Calculated properties

| compound | space group | method | volume per atom [Å³/atom] |
|---|---|---|---|
| Nb4LiK3O12 | R3m, no. 160 | DFT-PBEsol | 12.7 |
| Mo2W5 | Fmmm, no. 69 | MACE-MPA-0 (machine-learned potential) | 15.9 |